DFT results

[HSE06 hybrid DFT] (11-20)-oriented hexagonal La(OH)3 surface, outermost layer 2 H, subsurface O and O, from the bulk band edges: ionization energy = 6.45 eV